## tetragonal magnesium bismuth selenide (Mg5Bi2Se2) (I-42d)
r2SCAN+rVV10 results
volume: 28.4 A^3/atom

## tetragonal Ba5KNb8O26Tl (P4/mmm)
r2SCAN results
volume: 15.6 A^3/atom

## orthorhombic intermetallic BaZr6Pb (Cmcm)
r2SCAN results
volume: 27.5 A^3/atom

## TiB3O6 (P63cm)
r2SCAN results
volume: 11.8 A^3/atom

## orthorhombic intermetallic Ag2Al (Cmcm)
r2SCAN results
volume: 16.4 A^3/atom

## monoclinic vanadium molybdenum aluminum silicide (VMoAl3Si) (Pc)
r2SCAN results
volume: 14.7 A^3/atom

## La4Zn2O (I4/mmm)
r2SCAN+rVV10 results
volume: 26.6 A^3/atom

## triclinic CdLu5O18Sc5Si (P1)
r2SCAN0 results
volume: 12.4 A^3/atom

## trigonal intermetallic NaMgHf3Zr (P-3m1)
r2SCAN results
volume: 24.0 A^3/atom

## orthorhombic Sc2Se2Te (Imm2)
r2SCAN+rVV10 results
volume: 25.7 A^3/atom

## Ti7C6 (P-1)
r2SCAN results
volume: 11.0 A^3/atom

## Sb2Si15As16S15 (P1)
rev-vdW-DF2 results
volume: 23.7 A^3/atom